Simulation summary

r²SCAN+rVV10 gives WCd2Rb4O2F10(011) (Pm) a surface energy of 0.39 J/m2.